O vacancy near the interface of SiO2-on-Si(001) (structure model 2), 0.2 Å from interface 1 on the amorphous SiO2 side, bonded to 2 Si atoms, E_F at the valence-band top of Si, relative to molecular O2 | HSE06 (remark: one site in one model; not checked against measurements) | E_form(q = +1): 7.22 eV | E_form(q = 0): 5.20 eV